Within optB88-vdW, tetragonal YPt5Al2 (space group I4/mmm, tetragonal) is found to have a density of states within about 0.2 eV of the Fermi level of 0.248 states/eV per atom.

Within PET-MAD-S 1.6 (machine-learned potential), Co4ZrTaSi4 (space group Cmmm) is found to have a volume of 12.9 Å³/atom.

rhombohedral P2Te2S (space group R-3m, rhombohedral) was studied in RPA@r2SCAN, where its formation energy equals 0.14 eV/atom.

tetragonal CdAs2 (space group I4_122, tetragonal) (uniaxial [001] strain of +0.8%) was studied in HSE06, where its volume equals 25.6 Å³/atom.

Within r2SCAN, orthorhombic Sc2Ni2Si (space group Immm, orthorhombic) (-0.75% equibiaxial strain in (001)) is found to have a longest distance from Ni to its first shell of neighbours of 2.762 Å and a strain normal to the (001) plane of 0.773 %.

Within MACE-MPA-0+D3(BJ) (machine-learned potential), orthorhombic Sb2Se3 (space group Pnma, orthorhombic) is found to have a lowest optical phonon at the zone centre (negative if imaginary) of 17.74 cm⁻¹.

Within HSE06, rhombohedral Ga2Al2P3Sb (space group R3m, rhombohedral) (strained +6.75% in shear between [0001] and [1-100]) is found to have a mean distance to the nearest neighbour of 2.394 Å, a shortest distance from Al to its first shell of neighbours of 2.369 Å and a longest distance from Al to its first shell of neighbours of 2.563 Å.

Within rVV10, Sn4S7Te (space group Pm) is found to have a shear modulus (Hill average) of 16.28 GPa, a Young's modulus (Hill average) of 42.02 GPa and a Poisson's ratio (Hill average) of 0.290.